DFT results

At the r²SCAN level, titanium diarsenide [I4/mcm, No. 140] shows an interband ε2 (3 eV) of 15 and an interband ε2 (5 eV) of 14. At the r²SCAN level, LiGaGe [P6₃mc, No. 186] shows an interband ε2 (0.5 eV) of 1.9, an interband ε2 (0.75 eV) of 3.3, an interband ε2 (1 eV) of 4.4, an interband ε2 (1.25 eV) of 5.4, an interband ε2 (1.5 eV) of 6.5 and an interband ε2 (2 eV) of 14. At the r²SCAN level, MgRu2Sn2 [P4/mbm] shows an interband ε2 (0.5 eV) of 24, an interband ε2 (0.75 eV) of 26, an interband ε2 (1 eV) of 24, an interband ε2 (1.25 eV) of 22, an interband ε2 (1.5 eV) of 19 and an interband ε2 (2 eV) of 14. At the r²SCAN level, Sc4TiPt5 [P4/mmm] shows an interband ε2 (3 eV) of 4.0 and an interband ε2 (5 eV) of 18. According to r²SCAN, Hf₂AgIn₃ [P4/mmm, No. 123] has an interband ε2 (0.5 eV) of 41, an interband ε2 (0.75 eV) of 33, an interband ε2 (1 eV) of 24, an interband ε2 (1.25 eV) of 23, an interband ε2 (1.5 eV) of 25 and an interband ε2 (2 eV) of 24. At the r²SCAN level, Ti₂Fe₂Ni₂GaAl [P4̄m2, No. 115] shows an interband ε2 (0.5 eV) of 50, an interband ε2 (0.75 eV) of 34, an interband ε2 (1 eV) of 26, an interband ε2 (1.25 eV) of 21, an interband ε2 (1.5 eV) of 20 and an interband ε2 (2 eV) of 20. According to r²SCAN+rVV10, La₆SbP₃S₂ [C2/m, No. 12] has an interband ε2 (3 eV) of 6.3 and an interband ε2 (5 eV) of 7.6. At the r²SCAN level, SrNiIrCu [R3m, No. 160] shows an interband ε2 (3 eV) of 11 and an interband ε2 (5 eV) of 5.1. At the r²SCAN level, Cr3GaC [Pm-3m] shows an interband ε2 (3 eV) of 20 and an interband ε2 (5 eV) of 14. At the r²SCAN level, Pd₅GeP [P4/mmm, No. 123] shows an interband ε2 (3 eV) of 12 and an interband ε2 (5 eV) of 6.6. According to r²SCAN, SrIn₆Sn₂ [P4/mmm, No. 123] has an interband ε2 (0.5 eV) of 113, an interband ε2 (0.75 eV) of 101, an interband ε2 (1 eV) of 77, an interband ε2 (1.25 eV) of 60, an interband ε2 (1.5 eV) of 46 and an interband ε2 (2 eV) of 23. According to r²SCAN, Nd₂Cu₂Cd [Cmmm, No. 65] has an interband ε2 (3 eV) of 10 and an interband ε2 (5 eV) of 6.0. At the r²SCAN level, LaCuPF [P4/nmm, No. 129] shows an interband ε2 (0.5 eV) of 8.5, an interband ε2 (0.75 eV) of 4.8, an interband ε2 (1 eV) of 3.3, an interband ε2 (1.25 eV) of 2.5, an interband ε2 (1.5 eV) of 2.1 and an interband ε2 (2 eV) of 9.3. At the r²SCAN level, Sc₄Ni₃Ga₁₆ [P4/mmm, No. 123] shows an interband ε2 (3 eV) of 19 and an interband ε2 (5 eV) of 8.9. At the r²SCAN level, Sc₆Rh₅Ge [Immm, No. 71] shows an interband ε2 (3 eV) of 8.3 and an interband ε2 (5 eV) of 12. According to r²SCAN, LaPtP [I4₁md, No. 109] has an interband ε2 (0.5 eV) of 14, an interband ε2 (0.75 eV) of 9.4, an interband ε2 (1 eV) of 13, an interband ε2 (1.25 eV) of 19, an interband ε2 (1.5 eV) of 25 and an interband ε2 (2 eV) of 11. At the r²SCAN level, LaAuSn₂ [P2₁/m, No. 11] shows an interband ε2 (0.5 eV) of 45, an interband ε2 (0.75 eV) of 35, an interband ε2 (1 eV) of 36, an interband ε2 (1.25 eV) of 35, an interband ε2 (1.5 eV) of 28 and an interband ε2 (2 eV) of 24. At the r²SCAN level, CaMo₂B₆ [Immm, No. 71] shows an interband ε2 (0.5 eV) of 52, an interband ε2 (0.75 eV) of 31, an interband ε2 (1 eV) of 26, an interband ε2 (1.25 eV) of 22, an interband ε2 (1.5 eV) of 15 and an interband ε2 (2 eV) of 14. According to r²SCAN, Gd₂VZnAs₂O₂ [P4̄m2, No. 115] has an interband ε2 (0.5 eV) of 12, an interband ε2 (0.75 eV) of 8.4, an interband ε2 (1 eV) of 6.9, an interband ε2 (1.25 eV) of 5.2, an interband ε2 (1.5 eV) of 2.1 and an interband ε2 (2 eV) of 2.5. According to r²SCAN, YRu₄P₃ [P4/mmm, No. 123] has an interband ε2 (3 eV) of 12 and an interband ε2 (5 eV) of 8.8. At the r²SCAN level, Fe₃Pt₄Ag [P4/mmm, No. 123] shows an interband ε2 (0.5 eV) of 45, an interband ε2 (0.75 eV) of 28, an interband ε2 (1 eV) of 26, an interband ε2 (1.25 eV) of 24, an interband ε2 (1.5 eV) of 27 and an interband ε2 (2 eV) of 26. According to r²SCAN, Zr₁₀Ge₆C [P3̄1m, No. 162] has an interband ε2 (3 eV) of 15 and an interband ε2 (5 eV) of 13. At the r²SCAN level, Zn₃Al₄ [P6/mmm, No. 191] shows an interband ε2 (0.5 eV) of 105, an interband ε2 (0.75 eV) of 98, an interband ε2 (1 eV) of 140, an interband ε2 (1.25 eV) of 90, an interband ε2 (1.5 eV) of 54 and an interband ε2 (2 eV) of 22. At the r²SCAN level, ScCuSi₂ [Cmcm, No. 63] shows an interband ε2 (0.5 eV) of 61, an interband ε2 (0.75 eV) of 50, an interband ε2 (1 eV) of 44, an interband ε2 (1.25 eV) of 39, an interband ε2 (1.5 eV) of 32 and an interband ε2 (2 eV) of 20.